Computed values

r2SCAN run on TaN in P-6m2, Cd on Ta's site (remark: a structure wasn't relaxed in its final electronic state) finished: Bader charge of Cd = 0.76 e, magnetic moment of Cd = 0.04 μB, relaxation volume = 3.7 Å³, shortest Cd-N distance = 2.37 Å, shortest Cd-Ta distance = 2.86 Å